Task: estimate the r2SCAN+rVV10 result for N2S4O2 (space group P-1).
Answer: bulk modulus B 12 GPa

Task: estimate the r2SCAN+rVV10 result for the (110) surface of orthorhombic CaSn2S4 (space group Cmmm) (remark: perhaps lowered by a distortion).
Answer: E_surf 0.26 J/m2

Task: estimate the r2SCAN+rVV10 result for rhombohedral CdGe6Te7 (space group R3m).
Answer: theoretical density 6.13 g/cm^3 and cohesive energy 3.17 eV/atom

Q: What does r2SCAN+rVV10 give for KBaBi2O6 (space group Fm-3m)?
A: The theoretical density is 7.44 g/cm^3, the E_compound − E_competing phases is -9 meV/atom, the cohesive energy is 4.26 eV/atom and the density of states at the Fermi level is 0.07 per eV per atom.

Q: What does r2SCAN with the gap of HSE06, with independent particles give for TiSi39C40 (space group Pm)?
A: The film k at 532 nm is 0.00 and the thin-film refractive index (n) at λ = 532 nm is 2.65.

Q: What does DFT (r2SCAN) give for monoclinic Ca4IrIn (space group C2/c)?
A: The E_f is -0.43 eV/atom.

Task: estimate the DFT (r2SCAN) result for Tb4Ga2O9 (space group P21/c).
Answer: bulk modulus B 137 GPa

Task: estimate the hybrid DFT (HSE06) result for rhombohedral Be3TeO6 (space group R-3).
Answer: theoretical minimum direct band gap 3.89 eV

Q: What does DFT (PBEsol) give for HfTaN (space group P4/nmm)?
A: The E_f is -1.22 eV/atom.

Task: estimate the hybrid DFT (HSE06) result for sulvanite-type copper tantalum sulfide (temperature: 300).
Answer: largest principal value of the lattice thermal conductivity tensor at room temperature (HSE06, phonon BTE) 4.95 W m⁻¹ K⁻¹, mean phonon thermal conductivity κph at room temperature for isotopically pure material (Boltzmann transport, HSE06) 4.97 W m⁻¹ K⁻¹, 4-phonon scattering normalised by total scattering for heat-transporting modes at room temperature (phonon Boltzmann equation, HSE06 hybrid DFT) 13.0 %, phonon MFP at 50% of cumulative κL at room temperature from the HSE06 Boltzmann transport equation 148.2 nm, lattice thermal conductivity κa at room temperature (Boltzmann transport, HSE06 hybrid functional) 4.95 W m⁻¹ K⁻¹ and HSE06 phonon thermal conductivity in the b direction at room temperature from Boltzmann transport theory 4.95 W m⁻¹ K⁻¹

Task: estimate the DFT (PBEsol) result for cubic Sr4Pt6O19 (space group I23).
Answer: bulk modulus B 106 GPa

Q: What does r2SCAN+rVV10 give for the (0001) surface of rhombohedral InSn2Se4 (space group R-3m)?
A: The E_vac − EF is 5.30 eV.

Task: estimate the hybrid DFT (HSE06) result for Mg2ZnV2O8 (space group I-4).
Answer: theoretical VBM–CBM gap 4.78 eV

Q: What does r2SCAN+rVV10 give for the (101) surface of tetragonal Be2SiTe4 (space group I-4) (remark: may be polar)?
A: The E_surf is 0.65 J/m2.

Task: estimate the MPB, on r2SCAN with the gap of HSE06 result for monoclinic AgGeSbSe3 (space group P2_1/c).
Answer: smallest centre-to-centre separation of a waveguide pair at λ = 1550 nm 942 nm

Q: What does DFT (r2SCAN) give for the (001) surface of tetragonal ZrTa2N (space group P4/nmm)?
A: The E_vac − EF is 2.89 eV.

Q: What does DFT (r2SCAN) give for hexagonal Sc4Zr5 (space group P-6m2)?
A: The rms Fermi velocity is 2.27 10⁵ m/s, the a-axis plasma energy ħω_p is 2.31 eV, the plasma frequency for light polarized along b is 2.31 eV and the plasma energy along the c direction is 2.22 eV.

Task: estimate the DFT (r2SCAN) result for rhombohedral Fe5TiO8 (space group R-3m).
Answer: theoretical density 5.10 g/cm^3, E_compound − E_competing phases 43 meV/atom, cohesive energy 5.52 eV/atom and density of states at the Fermi level 0.44 per eV per atom

Task: estimate the DFT (LDA) result for the (0001) surface of hexagonal ordered U2W0.5Mo0.5 (space group P6/mmm).
Answer: E_surf 2.56 J/m2

Task: estimate the r2SCAN+rVV10 result for tetragonal Hf4NbTe2 (space group I4/mmm).
Answer: theoretical density 10.69 g/cm^3, E_compound − E_competing phases 30 meV/atom, cohesive energy 5.99 eV/atom and density of states at the Fermi level 0.56 per eV per atom

Q: What does DFT (r2SCAN) give for the (100) surface of monoclinic MgAu2O4 (space group P2_1/c)?
A: The VBM depth below vacuum is 6.27 eV.

Task: estimate the DFT (r2SCAN) result for tetragonal ScNbSn (space group I4/mmm).
Answer: E_f -0.47 eV/atom

When HfN (cubic, Fm-3m) is measured, the shear modulus is 202 GPa. When HfN (rock salt, Fm-3m) is measured, the Young's modulus is 498 GPa (orientation average from single-crystal elastic constants).
Q: What does DFT (r2SCAN) give for hexagonal hafnium nitride (space group P6_3/mmc)?
A: The shear modulus of elasticity is 190 GPa and the Young's modulus of elasticity is 464 GPa.

Q: What does DFT (r2SCAN) give for the (0001) surface of trigonal HfTaC (space group P3m1)?
A: The E_surf is 2.32 J/m2.

Task: estimate the DFT (r2SCAN) result for tetragonal Fe2ZnGa5 (space group P4_2/m).
Answer: atomic volume 15.7 Å³/atom

Q: What does r2SCAN, Reuss's bound at 300 K give for orthorhombic TbReCo (space group Imma)?
A: The BR (300 K, r2SCAN) is 138.1 GPa.

Q: What does DFT (r2SCAN) give for Zr4Mo (space group I4/m)?
A: The ωp,mid/ωp,max (principal values) is 0.87, the total solar absorptance of a smooth, flat surface is 39 %, the luminous transmittance in daylight (10 nm film) is 21 %, the localized surface plasmon resonance quality factor −ε1/ε2 at 633 nm is 0.00, the reflectance at 633 nm is 52 % and the difference in %R between polarizations (λ = 633 nm) is 4 points.

Q: What does DFT (r2SCAN) give for the (111) surface of Ta8MoGa2Sn (space group P42/mmc)?
A: The E_surf is 2.25 J/m2.

Task: estimate the DFT (r2SCAN) result for hexagonal CaAl3C3 (space group P6_3/mmc) (remark: the magnetic order is undecided).
Answer: magnetic moment per atom 0.08 μB per atom

Task: estimate the DFT (r2SCAN) result for the (113) surface of CaTi2O5 (space group Cmcm).
Answer: E_surf 1.00 J/m2

Task: estimate the r2SCAN+rVV10 result for orthorhombic ThSnNSeI (space group Pmmn) (temperature: 300).
Answer: highest principal lattice thermal conductivity (LTC) at room temperature from an r2SCAN phonon BTE calculation 5.02 W m⁻¹ K⁻¹, isotopically pure average lattice thermal conductivity at room temperature (r2SCAN, BTE) 3.35 W m⁻¹ K⁻¹, four-phonon scattering fraction for heat-carrying modes at room temperature from the Boltzmann transport equation with r2SCAN 14.2 %, κ-weighted median phonon MFP (r2SCAN, BTE, 300 K) 8.9 nm, κph,a (300 K, r2SCAN BTE) 5.02 W m⁻¹ K⁻¹ and phonon thermal conductivity along b at room temperature from r²SCAN Boltzmann transport calculations 4.70 W m⁻¹ K⁻¹

Task: estimate the DFT (r2SCAN) result for orthorhombic Ba3Ga2N4 (space group Pnna).
Answer: theoretical minimum direct band gap 2.14 eV